First-principles data

compound  symmetry  system  functional  remark  result
reaction MoOCl4(g) + 2 CH3CH2OH(g) → Mo(s) + 2 CH3CHO(g) + 1/2 O2(g) + 4 HCl(g)  -  -  optB88-vdW//rev-vdW-DF2  this method missed its lab check, putting depositions too far uphill  reaction energy (electronic) 5.22 eV; reaction free energy ΔG(T = 200 °C, pi = 1 bar for each gas) 2.32 eV; reaction free energy ΔG(T = 300 °C, pi = 1 bar for each gas) 1.83 eV; reaction free energy ΔG(T = 400 °C, pi = 1 bar for each gas) 1.33 eV
gaseous AlCl(NMe2)  -  name: chloro(dimethylamido)aluminium  ωB97M-V//ωB97X-D3(BJ)  not checked against measurements  vertical IP 7.98 eV; adiabatic IP 6.98 eV; EA (vertical) 1.35 eV; adiabatic EA 1.86 eV; vertical photodetachment energy of the anion 2.26 eV
Ta(HCl)(NH)Cl2* dissociation into Ta(NH)Cl2* + HCl* on the nitrogen-terminated (10-11) surface of ε-TaN  -  -  rev-vdW-DF2  this method missed its lab check; a reactant or product has no intact minimum  Ea from the adsorbed reactant 0.57 eV
wurtzite GaN alloyed with Lu at 16.7% of the cation sites  -  (0001) film, biaxial strain ε = +1%, one quasi-random cation arrangement in a Ga40Lu8N48 cell  r2SCAN+rVV10  not checked against measurements  a-axis lattice constant 3.298 Å; lattice constant c 5.188 Å
cubic Ir (iridium)  Fm-3m, cubic  impurity-diffusion jump of one tungsten atom into a neighboring iridium vacancy, migration path of 2.72 Å, initial-to-final site vector (0, 0.5, 0.5) in crystal coordinates  RPBE + a wind-force scattering model  the same calculation in r2SCAN missed its lab check; its sign is often wrong in transition metals  electromigration wind-force coefficient K, Z*_wind × ρ, with j parallel to the jump vector (negative = force in the direction of electron flow) 165 μΩ-cm
bare Co(0001)  -  reaction HfCl4 → HfCl3* + Cl* at a full inhibitor layer of 3-hexyne (bound by hexyne → C6H9* + ½ H2; 3.4 per nm²), less one molecule per cell,, 1.47 nm² cell  r2SCAN+rVV10  not checked against measurements; the top may be a constrained point on the way into the layer  ΔE‡ relative to the separated reactants -0.62 eV; change in transition-state energy on inhibition, inhibited minus uninhibited, most favourable site on each surface 1.45 eV
wurtzite GaN alloyed with In at 33.3% of the cation sites  -  (0001) film, biaxial strain ε = -1%, one quasi-random cation arrangement in a Ga32In16N48 cell  DFT (PBEsol)  not checked against measurements  stiffened longitudinal acoustic velocity along c 7.15 km s⁻¹
(110) facet of CoAl, Al/Co-terminated, with adsorbed N(CH3)2  -  supercell area of 0.91 nm²  RPBE//rev-vdW-DF2  not checked against measurements; the surface itself rearranges; at best metastable in rev-vdW-DF2; a forced packing, past saturation; lies above a mixture of thinner and denser layers in rev-vdW-DF2  average formation energy per adsorbate at a coverage of 7.7 nm⁻², relative to gas-phase CH4, NH3 and H2 4.83 eV
gaseous WCl4Br  -  name: bromotetrachlorotungsten  ωB97X-D3(BJ)  -  largest angle subtended at W by two Cl atoms 179 degrees
(0001) face of beta-Si3N4 carrying 6.0 NH2 sites and 6.0 NH sites per nm²  -  band of the antisymmetric Si-N stretch of NH bonded to two Si (one mode per cell) at the reacting site before the step N-H* + MoCl5 → N-MoCl4* + HCl, 1.5 nm² surface cell  rev-vdW-DF2  not checked against measurements; less sure, as it couples to atoms that were held  surface-normal component of the infrared intensity per cell 2.7 km/mol
polar orthorhombic (Pca21) Hf0.5Zr0.5O2 with Gd on 12.5% of the cation sites and compensating vacancies on 3.12% of the O sites  -  (001) film at +2% biaxial strain, one quasi-random Hf14Zr14Gd4O62 cell  DFT (PBEsol)  not checked against measurements  one third of the trace of the static dielectric tensor at fixed strain 27.4; film k value (static, out-of-plane, fixed strain) 29.6; average ion-clamped dielectric constant ε∞ 5.15; clamped static relative permittivity along a (long axis) 22.9; constant-strain static dielectric constant, b-axis component 29.8; static dielectric constant along the polar c axis at fixed strain 29.6
perovskite CaTiO3 supercell of 8 formula units with 1 Ti replaced by Al and another 1 by Ta  -  lowest arrangement found, stress-free, space group P-1, pseudocubic axes a ≤ b ≤ c, single domain at 0 K and fixed strain  r2SCAN+rVV10 with PBEsol's Born charges and ε∞  this method missed its lab check; functionals disagree over twofold along one direction; r2SCAN+rVV10 overestimates undoped CaTiO3's permittivity  directionally averaged static relative permittivity εr 166; static dielectric constant ε0 in the a direction 141; b-axis static dielectric constant 174; static εr along c 184
tetragonal polymorph of ZrO2 (P42/nmc) with 3.12% of its cation sites taken by Mg and 6.25% by Nb  -  zero external stress, random alloy modelled by one Zr29Nb2MgO64 SQS  r2SCAN+rVV10  -  effective coordination number (ECN) of Nb 4.3; average bond length lav of Nb 1.925 Å; effective coordination number (ECN) of Zr 6.7; average bond length lav of Zr 2.153 Å; effective coordination number (ECN) of Mg 5.5; average bond length lav of Mg 2.115 Å
hexagonal InAs (indium monoarsenide)  P6_3mc, hexagonal  I1 stacking fault on (0001)  PBEsol on r2SCAN geometries  -  fault-induced potential step ΔV (electron potential energy), crossing towards the cation face -0.008 eV
methylated a-SiO2 slab modeling SiOCH, bearing 2.8 Si-CH3 groups and 1.4 OH groups per nm²  -  reaction MoF6 → MoF5* + F* (opening one of the surface's Si-O bonds), cell footprint 1.45 nm², gas pressure set to 10 Pa  transition-state theory on HSE06-D3(BJ)//r2SCAN+rVV10  r2SCAN+rVV10 missed its lab check on sticking probabilities; one patch of a glass that a learned potential made; the slab may have a lower form; with estimated vibrations  decadic logarithm of the rate coefficient in s⁻¹ for reaction out of the adsorbed state at 250 °C 0.2
α-Al2O3  -  Bi replacing Al, net charge +2 e  r2SCAN meta-GGA  -  average partial charge from Bader analysis of 3 oxygen atoms 2.0 Å away from the defect center -1.41 e; average partial charge from Bader analysis of 3 oxygen atoms 2.1 Å away from the defect center -1.48 e; Bader atomic charge at a single Al site (distance to defect centre: 2.9 Å) 2.50 e; average partial charge from Bader analysis of 3 aluminum atoms 3.0 Å away from the defect center 2.51 e; average partial charge from Bader analysis of 3 oxygen atoms 3.2 Å away from the defect center -1.67 e; average partial charge from Bader analysis of 2 aluminum atoms 3.3 Å away from the defect center 2.51 e
free pair of neutral bromine and palladium atoms  -  lowest-energy state found, with respect to the isolated atoms  scalar-relativistic LDA  not checked against measurements  interaction potential at an internuclear distance of 1.3 Å 40.61 eV; interaction potential at an internuclear distance of 1.4 Å 24.30 eV; interaction potential at an internuclear distance of 1.5 Å 13.88 eV; interaction potential at an internuclear distance of 1.6 Å 7.168 eV; interaction potential at an internuclear distance of 1.8 Å 0.173 eV; interaction potential at an internuclear distance of 2 Å -2.448 eV
interstitial O2 molecule in amorphous In-Ga-Zn oxide (In:Ga:Zn = 5:1:3)  -  site bordering a void, geometry at charge 0: spin-triplet O2, one O without metal bonds, the other with d(O–In) = 2.59 Å  r2SCAN meta-GGA  a learned potential made the glass; not checked against measurements, and a related check on crystals missed; one site in one model  Ec − ε(0/-1) 0.23 eV
ferroelectric Pca2_1 Hf0.5Zr0.5O2(001) film sandwiched between Mo(110) electrodes under short-circuit conditions  -  8 cation planes thick, ordered alloy, at -2% biaxial strain, bcc Mo strained to fit the film, abrupt single-domain model, polarization counted from cubic fluorite, planes counted from the interface that the polarization points away from  r2SCAN+rVV10  not checked against measurements  layer-resolved out-of-plane cation–anion polar shift (cation layer 2) 0.29 Å; layer-resolved out-of-plane cation–anion polar shift (cation layer 3) 0.31 Å; layer-resolved out-of-plane cation–anion polar shift (cation layer 4) 0.31 Å; layer-resolved out-of-plane cation–anion polar shift (cation layer 5) 0.31 Å; layer-resolved out-of-plane cation–anion polar shift (cation layer 6) 0.32 Å; layer-resolved out-of-plane cation–anion polar shift (cation layer 7) 0.32 Å
hydroxylated m-HfO2(-111) with terminal and bridging OH coverages of 2.3 and 2.3 nm⁻²  -  Hf atom (in C7H11HfN; bonded to N and 5 C, and to 4 O of the surface) of the adsorbed product of the step O-H* + O-Hf(C5H5)(NMe2)2* → (O)2Hf(C5H5)(NMe2)* + HNMe2 (earlier: HfCp(NMe2)3 binds at O-H and loses NMe2 as HNMe2), at a coverage of 0.76/nm²  PBEsol ΔSCF on r2SCAN+rVV10 geometries  its lab check passed, but had no case like this; its calibration, in a metal, may not carry over; the product may have lower forms; less sure for a transition metal in a compound  Hf 4f7/2 core-electron binding energy (CEBE) from the adsorbate-free substrate's vacuum level on a scale anchored to one measured line 20.54 eV
reaction 3 RhCl(PF3)2(g) + 11 SiH2I2(g) → Rh3Si4(s) + 11/2 SiI4(g) + 6 PF3(g) + 3/2 SiCl2(g) + 11 H2(g)  -  -  CCSD(T) with measured sublimation enthalpies and rev-vdW-DF2's formation energy of the solid  -  change in enthalpy on reaction, ΔH, at 298 K -6.80 eV
the gas-phase reaction Ba(guan)2 → Ba(guan) + guan  -  guan: N,N'-diisopropyl-2-dimethylamidoguanidinato  r2SCAN-D4//PBE0-D3(BJ)  not checked against measurements  bond-breaking enthalpy at 298 K 355.9 kJ/mol
clean Si(001)-2×1 with rebonded SB steps  -  reaction AsH3(g) → AsH2* + H* (dissociative adsorption) at two neighbouring rebonded atoms at a step's foot (bare Si and bare Si), 4.73 nm² cell  HSE06-D3(BJ)//r2SCAN+rVV10  not checked against measurements; the steps were kept buckled, though a level form with spins is lower in some methods  precursor-state adsorption energy before reaction (negative = bound) -0.59 eV
In-site W with added H close to the a-HfO2/a-In3GaZn2O8 interface  -  6.6 angstroms inside the In3GaZn2O8 (amorphous) from interface 1  HSE06 hybrid DFT  one site in one model  net spin polarization N↑ − N↓ in charge state +4 0.00 μ_B